Simulation summary

| formula | system | functional | remark | mean Born dynamical charge of antimony in the a direction [e] | mean Born effective charge Z*bb of Sb [e] | ⟨Z*cc⟩ of Sb [e] | mean Born dynamical charge of titanium in the a direction [e] | mean Born effective charge Z*bb of Ti [e] | ⟨Z*cc⟩ of Ti [e] |
|---|---|---|---|---|---|---|---|---|---|
| (Zn, Sb) co-doped anatase TiO2 (1 Zn_Ti + 2 Sb_Ti in 16 f.u.) | lowest arrangement found, stress-free, space group C2, the ideal anatase cell's axes a ≤ b | PBEsol on r2SCAN+rVV10 geometries | not checked against measurements | 5.94 | 5.94 | 4.90 | 6.11 | 6.11 | 5.51 |